DFT results

compound & space group & experiment & functional & K_0 [GPa] \\
\hline
Cd₅OS₄ & #119 & - & DFT-r2SCAN & 67 \\
indium(III) arsenide (InAs) & #55 & InAs (cubic, F-43m): bulk modulus 58 GPa & DFT-r2SCAN & 54 \\